[r2SCAN] monoclinic Hf2PtAu6 (space group C2/m): σ_abs/V for a small spherical nanoparticle in water at λ = 400–700 nm = 13 μm²/μm³, σ_abs/V for a small spherical nanoparticle in water at λ = 700–1350 nm = 5.3 μm²/μm³